DFT results

Hf3ZrP4O2 in Amm2 | MACE-MPA-0 (machine-learned potential) | lowest optical phonon at the zone centre (negative if imaginary): -58.14 cm⁻¹
ZrB2C in R-3m, lattice fixed to that of UB2C | MACE-MPA-0 (machine-learned potential) | lowest optical phonon at the zone centre (negative if imaginary): -103.5 cm⁻¹
CrCu2 in I4/mmm | SG4 (remark: not the ground state; doubtful) | lowest optical phonon at the zone centre (negative if imaginary): 143.6 cm⁻¹
Sr2BaNbO6 in C2/m | MACE-MPA-0 (machine-learned potential) | lowest optical phonon at the zone centre (negative if imaginary): -101.2 cm⁻¹
Mg2Ge3 in Pnnm | PET-OMAD-S (machine-learned potential) | lowest optical phonon at the zone centre (negative if imaginary): -81.60 cm⁻¹
AlCoNiCu in Pmmm | SevenNet-0 (machine-learned potential) (remark: doubtful: it relaxed to a cell whose proportions differ from the given one's by over 8%) | lowest optical phonon at the zone centre (negative if imaginary): 136.8 cm⁻¹
Au5Al3 in Cmmm | PET-OMat-S (machine-learned potential) (remark: doubtful: it relaxed to a cell whose proportions differ from the given one's by over 8%) | lowest optical phonon at the zone centre (negative if imaginary): -33.64 cm⁻¹
Ti3Au in Pm-3m, lattice fixed to that of Ti3Cu | EAM (force field) | lowest optical phonon at the zone centre (negative if imaginary): 145.9 cm⁻¹
Pb4N2Se in Cmcm | PET-OMat-S (machine-learned potential) | lowest optical phonon at the zone centre (negative if imaginary): -84.52 cm⁻¹
RbHg2ScTe4 in I222 | PBEsol | lowest optical phonon at the zone centre (negative if imaginary): 19.69 cm⁻¹
In2Al2As3Sb in Fmm2 | SevenNet-0 (machine-learned potential) | lowest optical phonon at the zone centre (negative if imaginary): 64.76 cm⁻¹
Lu3IrO in R-3c | SevenNet-0 (machine-learned potential) | lowest optical phonon at the zone centre (negative if imaginary): -27.30 cm⁻¹
C28H16S2 in P2_1/c | rVV10 | lowest optical phonon at the zone centre (negative if imaginary): 11.33 cm⁻¹
Sc3InAl2N6 in Amm2 | PET-MAD-S 1.6 (machine-learned potential) | lowest optical phonon at the zone centre (negative if imaginary): -130.8 cm⁻¹
PdCoNi2Ge2 in P-6m2 | PET-OMat-S (machine-learned potential) | lowest optical phonon at the zone centre (negative if imaginary): -26.71 cm⁻¹
KScSiSe2S2 in P2_1 | MACE-MPA-0 (machine-learned potential) | lowest optical phonon at the zone centre (negative if imaginary): 54.04 cm⁻¹
Sc5Ni in P6_3/mmc | MACE-MPA-0 (machine-learned potential) | lowest optical phonon at the zone centre (negative if imaginary): -42.32 cm⁻¹
CoAgCuAl5 in P3m1 | MACE-MPA-0 (machine-learned potential) | lowest optical phonon at the zone centre (negative if imaginary): 64.54 cm⁻¹
C4H12Cl2CoN20 in P4nc, P = 8 GPa | PBEsol | lowest optical phonon at the zone centre (negative if imaginary): 76.19 cm⁻¹
Ti3Ru2In3 in P-62m | SevenNet-0 (machine-learned potential) | lowest optical phonon at the zone centre (negative if imaginary): 49.36 cm⁻¹
AgCu2GaS4 in Pmn21 | PET-MAD-S 1.6 (machine-learned potential) | lowest optical phonon at the zone centre (negative if imaginary): 45.35 cm⁻¹
MgPd5Cd2 in I4/mmm | PET-MAD-S 1.6 (machine-learned potential) | lowest optical phonon at the zone centre (negative if imaginary): 100.6 cm⁻¹
TiRuAs2O8 in Amm2 | SevenNet-0 (machine-learned potential) | lowest optical phonon at the zone centre (negative if imaginary): -199.1 cm⁻¹
PdNi2 in C2/m | EAM (force field) | lowest optical phonon at the zone centre (negative if imaginary): 125.5 cm⁻¹
CeCu2Pb2 in I4/mmm | PET-OMat-S (machine-learned potential) | lowest optical phonon at the zone centre (negative if imaginary): -54.07 cm⁻¹
Cs2LiAlH6 in Fm-3m | SevenNet-l3i5 (machine-learned potential) | lowest optical phonon at the zone centre (negative if imaginary): -239.1 cm⁻¹
TaSiSe2 in P6_3/mmc | HSE06 | lowest optical phonon at the zone centre (negative if imaginary): 19.00 cm⁻¹
dicobalt boride in Fddd | SevenNet-l3i5 (machine-learned potential) | lowest optical phonon at the zone centre (negative if imaginary): -46.23 cm⁻¹
Ti3Nb3Pt2 in Pmm2 | PET-OMat-S (machine-learned potential) | lowest optical phonon at the zone centre (negative if imaginary): 103.6 cm⁻¹
CuGeBiSe in R3m | MACE-MPA-0 (machine-learned potential) | lowest optical phonon at the zone centre (negative if imaginary): 35.80 cm⁻¹
Sr2NiCuP2 in P-6m2 | HSE06 | lowest optical phonon at the zone centre (negative if imaginary): 93.79 cm⁻¹
SrPb2Te3 in P-3m1 | PET-OMat-S (machine-learned potential) | lowest optical phonon at the zone centre (negative if imaginary): 36.55 cm⁻¹